Computed values

- BaNa₂SiS₃Se in #1: r2SCAN crystal density 3.220 g cm⁻³, average nearest-neighbor distance 2.430 Å, length of lattice vector a 6.227 Å, cell length b 6.231 Å, cell length c 6.502 Å, Na-site bond length averaged over the 5 nearest neighbours 2.933 Å
- W₆IrRh in #200: MACE-MPA-0 (machine-learned potential) cell volume per atom 15.3 Å^3/atom